First-principles data

Formula & Symmetry & System & Method & Remark & Result \\
\hline
(11-20)-oriented 3R-CuScO2 surface & - & 9.6 Å thick film & HISS & - & ionization potential (IP) 5.46 eV \\
ilmenite cadmium metastannate & - & Bi at the Sn position (Bi_Sn), substituted fraction x = 1/8 & LMBJ & - & total spin moment per cell 1 μ_B; maximum atom-resolved spin moment 0.179 μ_B \\
ordered Nb2Se0.75S0.25 & I4mm & - & HSE06+D3(BJ) & - & density of states within about 0.4 eV of the Fermi energy 0.397 states/eV per atom; mixing enthalpy with respect to P4/nmm Nb2Se and P4/nmm Nb2S 4.556 meV atom⁻¹ \\
Sr2ScO3F & P4/nmm & (100) surface, 10.1 Å film & HSE06 & - & average nearest-neighbour interatomic distance 2.173 Å; distance between the top and bottom atomic planes of the slab 8.266 Å; shortest interatomic distance 1.939 Å \\
TiFe4Zn & F-43m & - & optB86b-vdW & doubtful & density of states within about 0.4 eV of the Fermi energy 0.867 states/eV per atom; spin polarization near E_F -7.15 %; maximum atom-resolved spin moment 1.711 μ_B \\
Zr3C2 & R-3m & - & v2-sregTM & - & density of states within about 0.2 eV of the Fermi energy 0.441 states/eV per atom \\
L12 Co3Ta & Pm-3m & Ga at the Ta position (Ga_Ta), substituted fraction x = 1/8 & PBEsol & - & substitution energy 1.05 eV \\
(001)-oriented Sn2Au2Pd surface & C2/c & 9.8 Å thick film & HSE06 & - & WF 4.50 eV \\
CoMgLi2F6 & R3 & Zn at the Li position (Zn_Li) (6-fold site), substituted fraction x = 1/8 & r2SCAN & - & total spin moment per cell 11 μ_B; maximum atom-resolved spin moment 2.592 μ_B \\
La5Pd2Ga & Fmmm & neutral Pd interstitial, 32-atom cell & HISS & - & density of states within about 0.4 eV of the Fermi energy 0.753 states/eV per atom \\
Ni2Co2Fe & I4mm & Au at the Co position (Au_Co) (next to 8 Co and 4 Fe), substituted fraction x = 1/18 & r2SCAN & - & unit-cell parameter a 2.491 Å; c-axis lattice parameter 17.77 Å; average bond length at the dopant site (12 nearest neighbors) 2.576 Å; ΔV/V (per-atom volumes) 1.547 % \\
SnGe2N4 & Fd-3m & - & PBEsol & - & calculated max. energy gap near E_F 1.488 eV; calculated energy separation between the highest filled and lowest empty states 1.488 eV \\
sulphotsumoite (Bi3Te2S) & - & Cd at the Bi position (Cd_Bi) (next to 3 Bi), substituted fraction x = 1/18 & r²SCAN+D3(BJ)-ATM & doubtful: it includes the strain energy of another functional's geometry & substitution energy 0.98 eV \\
BaSb & P-62m & - & r2SCAN & - & unit-cell parameter a 9.320 Å; c-axis lattice parameter 6.976 Å \\
ordered NbW0.5Mo0.5 & F-43m & neutral Nb vacancy (V_Nb) (next to 4 Mo and 4 Nb), 32-atom supercell & r2SCAN & - & density of states within about 0.4 eV of the Fermi energy 0.716 states/eV per atom \\
PdZrMg & P31m & neutral Pd vacancy (V_Pd) (9-fold site), 27 atoms per supercell, pure elements as reference & r²SCAN+D3(BJ)+SOC & doubtful: it includes the strain energy of another functional's geometry & ΔE_f 3.05 eV \\